compound	symmetry	system	functional	ionisation potential of the most stable crystal face from one-shot GW [eV]	E_vac − E_CBM (G_0W_0) [eV]
orthorhombic KGe2N3	Cmc21	(110) surface	band alignment in G0W0 (on r2SCAN's bands)	4.76	1.09